DFT results

PET-MAD (a learned potential) predicts that hydrogen diffusion via Si⁰-Si³⁺-O in Si(110)/SiO2 interface model H (entry 52, d(Si-Si) = 2.31 Å, ∠Si-O-Si = 146°) has a migration energy of 1.47 eV.
HSE06 (CP2K, on relaxed structures, auxiliary basis: admm-tz2p, force limit: 0.02, mesh basis: TZV2P) predicts that Se migration along the Si⁰-Si²⁺-O path at the Si(110)/SiO2 interface (model C, entry 10, Si-Si bond length 2.40 Å, Si-O-Si bond angle 135°) has a migration energy of 1.73 eV.
r2SCAN (VASP, relaxed, arrangements: 3, test path: True) predicts that the Ge jump along Si¹⁺→O→C (Si²⁺ replaced by C) in SiO2/Si(110) interface structure A (crossing no. 10, θ(Si–O–Si) = 139°) strained by +4.2% has a migration energy of 1.47 eV.
HSE06 (CP2K, on relaxed structures, arrangements: 3, test path: True) predicts that Si hopping along O-Si⁴⁺-O in amorphous SiO2, model B (around 110: Si-O-Si 144° and 135°) has a migration energy of 0.1 eV.